- MnNi3Te4 [P-43m]: MACE-MPA-0 (machine-learned potential) (remark: not the ground state) ν (Hill average) 0.243, polycrystalline P-wave velocity 2.940 km s⁻¹, polycrystalline transverse sound velocity 1.713 km s⁻¹, Debye temperature (elastic) 198.8 K
- Ca4Ru4B3C [I4mm, no. 107]: PBEsol (remark: doubtful) ν (Hill average) 0.224
- SrSiS3 [Pm-3m]: PBEsol ν (Hill average) 0.263, polycrystalline P-wave velocity 6.164 km s⁻¹, polycrystalline transverse sound velocity 3.498 km s⁻¹, Debye temperature (elastic) 428.6 K
- Li2ZnSi [F-43m, no. 216]: PBEsol ν (Hill average) 0.156, polycrystalline P-wave velocity 6.350 km s⁻¹, polycrystalline transverse sound velocity 4.053 km s⁻¹, Debye temperature (elastic) 559.2 K
- Sr3Ru4Sn4 [I-43m, no. 217]: PBEsol ν (Hill average) 0.314
- MnFe2Co3Ni4 [Pmm2]: PBEsol (remark: doubtful) ν (Hill average) 0.269, polycrystalline P-wave velocity 6.425 km s⁻¹, polycrystalline transverse sound velocity 3.614 km s⁻¹, Debye temperature (elastic) 546.6 K
- Mg6Si2N [Fm-3m, no. 225]: BEEF-vdW ν (Hill average) 0.242, polycrystalline P-wave velocity 7.112 km s⁻¹, polycrystalline transverse sound velocity 4.149 km s⁻¹, Debye temperature (elastic) 532.6 K
- Sr2ZnSeO6 [Fm-3m, no. 225]: MACE-MPA-0 (machine-learned potential) ν (Hill average) 0.267, polycrystalline P-wave velocity 6.289 km s⁻¹, polycrystalline transverse sound velocity 3.546 km s⁻¹, Debye temperature (elastic) 510.3 K
- Hf3ZrO [Pm-3m]: HSE12 ν (Hill average) 0.240
- Sr3Au2Sn3Pb [Cm, no. 8]: r2SCAN ν (Hill average) 0.314, polycrystalline P-wave velocity 3.046 km s⁻¹, polycrystalline transverse sound velocity 1.587 km s⁻¹, Debye temperature (elastic) 170.7 K
- ZrAuNi4 [F-43m]: EAM (force field) ν (Hill average) 0.344, polycrystalline P-wave velocity 4.743 km s⁻¹, polycrystalline transverse sound velocity 2.313 km s⁻¹, Debye temperature (elastic) 326.4 K
- Ca3PBr3 [Pm-3m, no. 221]: r2SCAN ν (Hill average) 0.226, polycrystalline P-wave velocity 4.862 km s⁻¹, polycrystalline transverse sound velocity 2.892 km s⁻¹, Debye temperature (elastic) 310.5 K
- ZrAuGa [F-43m, no. 216]: PBEsol ν (Hill average) 0.322, polycrystalline P-wave velocity 4.511 km s⁻¹, polycrystalline transverse sound velocity 2.311 km s⁻¹, Debye temperature (elastic) 283.5 K
- SrSnF6 [Fm-3m, no. 225]: PBEsol ν (Hill average) 0.333
- Fe5Ge3 [Im-3m, no. 229]: rVV10 ν (Hill average) 0.332, polycrystalline P-wave velocity 5.822 km s⁻¹, polycrystalline transverse sound velocity 2.917 km s⁻¹, Debye temperature (elastic) 426.5 K
- Fe3InSnPb [Amm2, no. 38]: r2SCAN ν (Hill average) 0.245, polycrystalline P-wave velocity 3.912 km s⁻¹, polycrystalline transverse sound velocity 2.273 km s⁻¹, Debye temperature (elastic) 281.0 K
- Sc4Ge3 [I-43d, no. 220]: HISS ν (Hill average) 0.229
- VAl12 [Im-3, no. 204]: PBEsol ν (Hill average) 0.321, polycrystalline P-wave velocity 6.830 km s⁻¹, polycrystalline transverse sound velocity 3.505 km s⁻¹, Debye temperature (elastic) 460.6 K
- TiNiCo6 [Fm-3m, no. 225]: PBEsol ν (Hill average) 0.315, polycrystalline P-wave velocity 6.246 km s⁻¹, polycrystalline transverse sound velocity 3.245 km s⁻¹, Debye temperature (elastic) 488.9 K
- Mg2Pd6B [Fm-3m, no. 225]: PET-OMat-S (machine-learned potential) ν (Hill average) 0.327, polycrystalline P-wave velocity 4.912 km s⁻¹, polycrystalline transverse sound velocity 2.492 km s⁻¹, Debye temperature (elastic) 338.0 K
- rock-salt YTe [Fm-3m]: optPBE-vdW ν (Hill average) 0.347, polycrystalline P-wave velocity 3.846 km s⁻¹, polycrystalline transverse sound velocity 1.863 km s⁻¹, Debye temperature (elastic) 201.3 K
- FeCoPt2 [Pmmm, no. 47]: PBEsol ν (Hill average) 0.303, polycrystalline P-wave velocity 4.911 km s⁻¹, polycrystalline transverse sound velocity 2.611 km s⁻¹, Debye temperature (elastic) 367.6 K
- Cr2Pd3Pt3 [Fmmm, no. 69]: PBEsol ν (Hill average) 0.307, polycrystalline P-wave velocity 4.998 km s⁻¹, polycrystalline transverse sound velocity 2.639 km s⁻¹, Debye temperature (elastic) 362.7 K, max. Γ phonon freq. (computed cell) 254.6 cm^-1
- Rh6Al2B [Fm-3m]: PBEsol ν (Hill average) 0.315, polycrystalline P-wave velocity 6.248 km s⁻¹, polycrystalline transverse sound velocity 3.249 km s⁻¹, Debye temperature (elastic) 459.8 K
- K2NaCrH6 [Fm-3m, no. 225]: PBEsol ν (Hill average) 0.204, polycrystalline P-wave velocity 5.321 km s⁻¹, polycrystalline transverse sound velocity 3.246 km s⁻¹, Debye temperature (elastic) 453.2 K
- BaGa2O4 [Fd-3m]: r2SCAN ν (Hill average) 0.434
- MnV2Co6Ge3 [Immm, no. 71]: r2SCAN ν (Hill average) 0.294, polycrystalline P-wave velocity 6.318 km s⁻¹, polycrystalline transverse sound velocity 3.411 km s⁻¹, Debye temperature (elastic) 499.2 K
- Sc6Ga2O [Fm-3m, no. 225]: HSE06 ν (Hill average) 0.279, polycrystalline P-wave velocity 5.871 km s⁻¹, polycrystalline transverse sound velocity 3.251 km s⁻¹, Debye temperature (elastic) 406.5 K
- ordered HgSi0.5Ge0.5O3 [R-3, no. 148]: PBEsol ν (Hill average) 0.293, polycrystalline P-wave velocity 5.955 km s⁻¹, polycrystalline transverse sound velocity 3.223 km s⁻¹, Debye temperature (elastic) 494.4 K
- NiPdAuZn [Pmmm]: HSE06 (remark: doubtful: the cell isn't fully relaxed) ν (Hill average) 0.323, polycrystalline P-wave velocity 4.219 km s⁻¹, polycrystalline transverse sound velocity 2.159 km s⁻¹, Debye temperature (elastic) 294.7 K
- FeIr2Rh [Pmm2, no. 25]: PBEsol (remark: not the ground state) ν (Hill average) 0.253, polycrystalline P-wave velocity 5.415 km s⁻¹, polycrystalline transverse sound velocity 3.115 km s⁻¹, Debye temperature (elastic) 435.2 K
- ZrTaNi4 [F-43m]: EAM (force field) ν (Hill average) 0.311, polycrystalline P-wave velocity 4.792 km s⁻¹, polycrystalline transverse sound velocity 2.507 km s⁻¹, Debye temperature (elastic) 355.0 K